Zn2PdIrS5 (C2); r2SCAN+rVV10 (remark: the magnetic order is undecided); maximum magnetic moment on an individual atom 0.29 Bohr magnetons; net magnetization 0.02 T; absolute DOS spin polarization at EF 22 %; energy of the lowest non-ferromagnetic order relative to the ferromagnetic state 0.0 meV per magnetic atom